Simulation summary

Calculations on the reactant complex of the gas-phase reaction Ru(C2H5)Cp(CO) + Si(NH2)(OSiH3)3 → RuH(NHSi(OSiH3)3)(C2H5)Cp(CO) (singlet; second reactant: a molecular model of an amino group on oxide; surface modeled: silicon oxynitride) with ωB97M-V//ωB97X-D3(BJ) (remark: not checked against measurements) yield an enthalpy minus the summed enthalpies of the isolated reactants, all at 298 K of -55.9 kJ mol⁻¹.
Calculations on Re on Ga's site in β-Ga2O3 in C2/m (on the Ga site with 6 O neighbours at a mean 2.00 Å, net spin 0 μB at charge +4 and 1 μB at charge +3, in a metastable form at charge +4) with DD-r2SCAN (remark: the host also self-traps holes; such values missed their lab check) yield an E_opt (vertical), hole photoionization to the valence band from charge +4 of 2.15 eV.
Calculations on the sixth intermediate in the aqueous cleavage of the Si-N bond of SiF2-NH in the ring SiF2NH(SiH2NH)2 (a cluster model of silicon nitride) by water (helped by H3PO4) (3 further explicit waters, etchant at 1 mol/L, associative path; at this point: adduct) with B3LYP-D4/C-PCM yield a r(Si–N_leaving) of 1.724 Å, a new Si–O bond length of 1.662 Å and a ∠(new ligand–central atom–leaving group) of 124 °.
Calculations on an O atom (bonded to 1 In and 2 Ga; 3.06 Å from the defect) at an O vacancy holding one H (charge +1; as H on metal; the missing O was bonded to 2 In and 1 Ga; nearest metals Ga at 1.9 Å, In at 2.7 Å, Ga at 3.0 Å, Ga at 3.2 Å and In at 3.2 Å) in amorphous indium gallium oxide with an atomic In:Ga ratio of 1:2 with HSE06 on r2SCAN geometries (remark: such values missed their lab check; a learned potential made the glass) yield a ¹⁷O C_Q of 4.86 MHz.
Calculations on an O atom (bonded to H and C, and to La of the surface; accepting 2 H bonds from O, donating an H bond to O) of intact adsorbed iPrOH on hydroxylated h-La₂O₃(0001) with 10.0 OH nm⁻² (adsorbed at a surface density of 0.83 × 10¹⁴ per cm²) with HSE06 ΔSCF on r2SCAN+rVV10 geometries (remark: its lab check passed, but had no case like this; one of several forms of this termination; the surface is metastable, as it has a lower form; a little less sure, as it converged slowly) yield an O 1s BE (vs. E_vac of the adsorbate-free surface, one-point calibration to experiment) of 535.81 eV.
With RPBE//rev-vdW-DF2, we obtain for SiH₃ adsorbed on the (101̄5) surface of Ru precovered with 2.4 Me-amd per nm² (1.69 nm² cell, Me-amd: N,N'-dimethylacetamidinate) (remark: the same calculation in rev-vdW-DF2 missed its lab check on clean surfaces; an adsorbed state may be short-lived; the clean surface's cell may differ in width) a change in adsorption energy relative to the clean surface (positive = weaker binding) of 0.56 eV.
Calculations on the nitrogen-hydrogen pair (N(S)–Hᵢ) in 2H-tungsten disulphide in #194 (2H polytype, lattice parameters from experiment, C3v defect in the 0 charge state) with r2SCAN yield a N–H bond length at the defect of 1.017 Å and a net μ_spin of 0 μB.
Calculations on an In atom (bonded to 6 O; 2.80 Å from the defect) at interstitial H (charge -1; as a hydroxyl; nearest metals Ga at 2.3 Å, Zn at 2.6 Å, Ga at 2.6 Å, In at 2.8 Å and Zn at 2.9 Å) in a-InGaZnO (In:Ga:Zn = 1:4:1) with r2SCAN (remark: not checked against measurements; a learned potential made the glass; metals trap two of the electrons, and in HSE06 such forms are almost never as stable as charge +1; includes a lasting rearrangement of the glass; without the cell's charged background, about 0.2 eV higher per unit of positive charge; with the core hole its sign may differ) yield an initial-state In 1s binding energy relative to the average for indium in the defect-free film of -0.20 eV and an initial-state chemical shift of the In 1s XPS binding energy from the same atom's defect-free value of -0.04 eV.
Calculations on the reaction Ni(EtCp)2* → Ni(cyclo[C(CHCH3)CHCHCHCH])(EtCp)* + H* on Al/Ni-terminated NiAl(110) precovered with 4.9 C2H5 per nm² (1.64 nm² cell) with RPBE//rev-vdW-DF2 (remark: the reactant is unbound in this method, so this means little) yield a forward activation barrier from the adsorbed reactant of 1.28 eV.
Calculations on Cd on Si's site in α-quartz SiO2 in P3221 (charge +1, spin 3/2, about C1 symmetry, nucleus: Si with 4 O at 1.59 to 1.67 Å, 4.01 Å from the atom with the most spin) with PBEsol on HSE06 geometries (remark: a lower, rearranged state exists; the isotropic part lacks core polarization) yield a ²⁹Si isotropic hyperfine coupling constant of 11.1 MHz and a ²⁹Si anisotropic hyperfine parameter b (with A∥ = a + 2b) of -0.35 MHz.
Calculations on the band of the wag of CH2 bonded to C and three Mo (mixed with the wag of CH2 bonded to C and two Mo; one mode per cell) at the reacting site after the step Et* → CH2=CH2* + H* (earlier: Et is adsorbed alone) on bare Mo(110) (1.1 nm² cell) with rev-vdW-DF2 (remark: such values missed their lab check in r2SCAN+rVV10; the product may have lower forms) yield a harmonic frequency of 1059 cm⁻¹.
With PBEsol with a finer k-mesh on r2SCAN+rVV10 geometries, we obtain for a shorted FeCAP made of (111)-oriented Pca21 ZrO₂ and Ru(0001) electrodes (6 cation planes thick, hcp Ru strained to fit the film, abrupt single-domain model, polarization counted from cubic fluorite, with 1/2 O removed for each outermost cation at its top interface, polarized toward the top interface) (remark: the same calculation in HSE06 missed its lab check) an n-type Schottky barrier with polarisation pointing away from the interface of 1.32 eV, a Φ_n (P pointing toward the interface) of 1.20 eV, a Schottky barrier for holes Φ_Bp (P away from the contact) of 2.50 eV and a p-type SBH (polarization into the interface) of 2.62 eV.
With RPBE//r2SCAN+rVV10, we obtain for the etch step (*Si)3Si• + PF5(g) → (*Si)3SiF + PF4(g) (the dangling bond taking F from PF5) on Si(111), with one F on each top Si atom (1.15 nm² cell) (remark: not checked against measurements) a desorption energy of the gaseous reaction product of -0.13 eV.
Calculations on Pb on Zr's site in monoclinic ZrO2 in P21/c (charge -1, spin 1/2, about C1 symmetry, nucleus: Pb with 7 O at 2.17 to 2.48 Å, part of the defect and with the most spin) with HSE06 (remark: this charge is never the stable one; the isotropic part lacks core polarization) yield a principal ²⁰⁷Pb hyperfine value, smallest in magnitude of 42894 MHz, a ²⁰⁷Pb hyperfine tensor eigenvalue intermediate in absolute value of 42916 MHz and a ²⁰⁷Pb hyperfine principal component with the largest absolute value of 42973 MHz.
With HISS, we obtain for the S_O substitutional defect near the interface of amorphous HfO₂ on 1L MoS₂ (1.2 Å into the amorphous HfO2 from interface 1, at a site bonded to 3 Hf, Fermi level at the VBM of monolayer MoS2, against orthorhombic S8 and O2 molecules) (remark: one site in one model; includes a wider rearrangement of the stack; not checked against measurements) a formation energy of the defect with charge q = +5 of -2.77 eV, a formation energy of the defect with charge q = +2 of 0.30 eV and a formation energy of the defect with charge q = +1 of 2.04 eV.
With rev-vdW-DF2, we obtain for the reaction Rh(acac)(CO)2* → Rh(CH3C(O)CHC(CH2)O)(CO)2* + H* on Rh(211) precovered with 1.7 acac per nm² (1.78 nm² cell, acac: acetylacetonate) (remark: this method missed its lab check on clean surfaces' barriers; any barrier to entering the layer is left out) an energy of the activated complex relative to the reactant in the gas phase of -2.07 eV.